Simulation summary

[PBEsol] Pt4AgZn5 in P4/mmm, neutral platinum monovacancy (site 2 of 2), 40-atom simulation cell, with respect to the elemental phases: E_form = 1.40 eV
[HSE06] AgGeAsO5 in C2/c, neutral As-on-Ge antisite, 32-atom cell, from the pure elements (remark: doubtful: it includes the strain energy of another functional's geometry): E_form = 3.14 eV
[r²SCAN] α-PbO2 in Pbcn, carbon-on-oxygen substitution, 1 of 16 replaced: length of lattice vector a = 5.286 Å, b = 6.508 Å, c-axis length = 5.492 Å, ⟨d_NN⟩ (dopant site, 3-fold coordination) = 2.065 Å, relative change in volume per atom = 14.43 %
[r²SCAN] CrRu5Si4(110) slab in P4/mmm, t_film = 8.2 Å (remark: not the ground state): average distance from each atom to its closest neighbor = 2.463 Å, film thickness measured between the outermost atomic centers = 6.298 Å, shortest nearest-neighbor distance = 2.378 Å
[r²SCAN] IrPdGe2 in Pmn21, (100) surface, 7.3 Å film: work function = 4.69 eV
[vdW-DF3-opt2] Nb4Ru5Zn(101) slab in P4/mmm, t_film = 12.3 Å: work function = 4.26 eV
[PBEsol] CoRh3As4S4 in R3: frequency of the highest optical mode at Γ in the computed cell = 391.8 cm-1, median optical excitation energy = 2.985 eV, energy of mixing ΔE_mix (reference states: RhAsS and CoAsS, both in space group P213) = 11.31 meV per atom
[r²SCAN] ordered Hg0.5Zn0.5Te in Pmn21, selenium-on-tellurium substitution (next to 3 Hg and 1 Zn), 1 of 16 replaced: energy of substitution = -0.22 eV
[PBEsol] La2NiCuGe4 in C2, lead-on-germanium substitution (site 2 of 4), 1 of 16 replaced: mean density of states in a window of roughly ±0.4 eV centred on E_F = 0.360 states/eV per atom
[r²SCAN] Ga3Al5As7Sb in Cm, silicon-on-gallium substitution (site 2 of 3), 1 of 6 replaced: length of lattice vector a = 13.37 Å, b = 4.107 Å, c-axis length = 13.95 Å, ⟨d_NN⟩ (dopant site, 4-fold coordination) = 2.398 Å, relative change in volume per atom = -0.199 %
[PET-OMat-S (machine-learned potential)] ZrTiCoGe in Pmc21: Debye temperature derived from elastic moduli = 385.6 K
[r2SCAN+SOC] Ca2Pt3InGa4 in C222, Zn substituting for Ga (site 1 of 3), 1 in 12: mean density of states in a window of roughly ±0.4 eV centred on E_F = 0.422 states/eV per atom
[r²SCAN] MgIn2O4 in Imma, lead-on-indium substitution (6-fold site), 1 of 8 replaced: calculated widest band gap in the vicinity of the Fermi level = 1.310 eV, calculated ε(lowest unoccupied) − ε(highest occupied) = 0.000 eV
[r2SCAN+rVV10] WTiO4 in P21, neutral O vacancy (site 4 of 4), 24-atom cell, from the pure elements: E_form = 5.20 eV
[LDA] Ba2PtNi(11-20) slab in R3m, t_film = 4.3 Å (remark: doubtful: the smearing may have much effect on the result): maximum local spin moment = 0.000 μB
[HSE06+D3(BJ)] NbW3S8 in Pm, ultrathin sheet, 2-layer: work function = 6.05 eV